Computed values

- ZrTaAlC in P-3m1: SCAN+rVV10 calculated band gap 0.00 eV
- Zr2NbN3 in #71: HISS calculated band gap 0.00 eV
- ZrSn2S4Se2 in P3m1, at 1 GPa: HSE06+D3(BJ) calculated band gap 1.12 eV
- Ca3SeC3 in P-6m2, -2.25% uniaxial strain along [0001]: HSE06 hybrid DFT calculated band gap 1.96 eV
- SrMg2Sb2 in #139: HSE06 hybrid DFT calculated band gap 0.71 eV
- CaLuNi2As2 in #164: HSE03+SOC calculated band gap 0.00 eV
- TiNi2Si2 in #139: r2SCAN meta-GGA calculated band gap 0.00 eV
- Y2C3N6 in #12: evGW0@r2SCAN calculated band gap 4.35 eV
- HfNb2Te6 in #162: HSE06+D3(BJ) calculated band gap 0.00 eV
- HfCdZn in #129, lattice fixed to that of HfAgZn: revTPSS calculated band gap 0.00 eV
- ScCu4ZnAl2 in P4/mmm: HSE06 hybrid DFT calculated band gap 0.00 eV
- ordered In0.5Ga0.5Sb0.25As0.75 in #8: r2SCAN+SOC calculated band gap 0.00 eV
- La2AsTe in #166: MS-B86bl calculated band gap 0.00 eV
- ZrIrCu in Cmcm: OFR2 calculated band gap 0.00 eV
- Re2MoS5Te in #156: HISS calculated band gap 0.00 eV
- ScNiZn4 in #187: HSE12s calculated band gap 0.00 eV
- Ba2TaSnO6 in #123, uniaxially strained by +1.5% along [110], zero transverse strain: r2SCAN meta-GGA calculated band gap 0.00 eV
- HfPbGe2O8 in #47: DFT (PBEsol) calculated band gap 0.44 eV
- PtPd2Au in #123, lattice fixed to that of PtPd2Cu: HSE06 hybrid DFT calculated band gap 0.00 eV
- MgCuPtAl in #216: HSEsol calculated band gap 0.00 eV
- PbLaAgSeTe2 in Cmcm: HSE06 hybrid DFT calculated band gap 1.62 eV
- RuAl7 in #69: r2SCAN+SOC calculated band gap 0.00 eV
- BaCdSe2 in P63/mmc: HSE12+SOC calculated band gap 2.20 eV
- TiRuCoGa in #216, 4 GPa: HISS (remark: doubtful) calculated band gap 0.76 eV